1. F-43m ZnSe(110) on Cmcm InPO4(112): r2SCAN+rVV10 work of separation 0.386 J/m^2, minimum atom–atom distance between film and substrate 1.97 Å, interface dipole (ID) -0.391 eV
2. AcOBr(001) on top of InAs(100): r2SCAN+rVV10 work of separation 0.488 J/m^2, minimum atom–atom distance between film and substrate 3.03 Å, interface dipole (ID) -0.00771 eV
3. MgI2(0001) on top of SrSiO3(10-1): r2SCAN+rVV10 work of separation 0.203 J/m^2, minimum atom–atom distance between film and substrate 3.06 Å, interface dipole (ID) -0.135 eV
4. Na(110) on Ta-ended Ta2N(10−11) (ε-Fe2N structure): r2SCAN+rVV10 work of separation 1.57 J/m^2, work of adhesion (capped at twice the metal surface energy) 0.526 J/m^2, Young–Dupré contact angle 0 °, separation between the metal and substrate slabs 2.09 Å
5. TiSi2(111) [Fddd] on top of LaRhO3(001): r2SCAN+rVV10 (remark: this method failed a lab check: work of separation) work of separation 2.68 J/m^2
6. LaMg2(111) on top of Ta3N5(001): r2SCAN+rVV10 (remark: this method failed a lab check: work of separation) work of separation 2.91 J/m^2
7. Pmmn Cu3Ge(001) on P4/mmm BaNb4O6(100): r2SCAN+rVV10 work of separation 2.27 J/m^2, minimum atom–atom distance between film and substrate 2.14 Å, Φ(Cu3Ge) − Φ(BaNb4O6) 1.41 eV
8. Hf3Si2(100) on top of tetragonal ZrO2(001): r2SCAN+rVV10 (remark: this method failed a lab check: work of separation) work of separation 2.19 J/m^2
9. P-3m1 TiS2(0001) on Cmcm DyCl3(021): r2SCAN+rVV10 work of separation 0.126 J/m^2, minimum atom–atom distance between film and substrate 3.21 Å, interface dipole (ID) 0.138 eV
10. δ-NbN(100) on top of Sc2O2S(0001): r2SCAN+rVV10 (remark: this method failed a lab check: work of separation) work of separation 1.67 J/m^2
11. Ba3MgNb2O9(10-12) on top of CuInS2(101): r2SCAN+rVV10 work of separation 1.11 J/m^2, minimum atom–atom distance between film and substrate 2.11 Å, interface dipole (ID) -1.24 eV
12. YPt3(100) on top of NdS(100): r2SCAN+rVV10 work of separation 2.93 J/m^2, minimum atom–atom distance between film and substrate 2.99 Å, Φ(YPt3) − Φ(NdS) 2.90 eV
13. GaAs(110) on top of CdSiAs2(110): r2SCAN+rVV10 work of separation 1.55 J/m^2, minimum atom–atom distance between film and substrate 2.40 Å, interface dipole (ID) 0.0839 eV
14. Se(10-10) on top of InP(111)B: r2SCAN+rVV10 work of separation 0.775 J/m^2, minimum atom–atom distance between film and substrate 2.26 Å, interface dipole (ID) -0.0380 eV
15. XeIF7(001) on top of Lu2O3(100): r2SCAN+rVV10 work of separation 1.21 J/m^2, minimum atom–atom distance between film and substrate 2.09 Å, interface dipole (ID) 2.53 eV
16. P4/nmm InBi(001) on P63/mmc Ru(0001): r2SCAN+rVV10 work of separation 2.36 J/m^2, minimum atom–atom distance between film and substrate 2.58 Å, Φ(InBi) − Φ(Ru) -0.693 eV